Simulation summary

4H-silicon carbide, fluorine-carbon pair (F_C–C_Si), 4H polytype, charge 0, spin 1/2, on the hexagonal site of Si and the quasi-cubic site of C, about Cs symmetry, nucleus: Si with 4 C at 1.89 to 1.93 Å, 3.02 Å from the atom with the most spin, mean of 2 alike | PBEsol on HSE06 geometries (remark: the isotropic part lacks core polarization) | ²⁹Si isotropic hyperfine coupling constant: -21.5 MHz | ²⁹Si anisotropic hyperfine parameter b (with A∥ = a + 2b): -1.46 MHz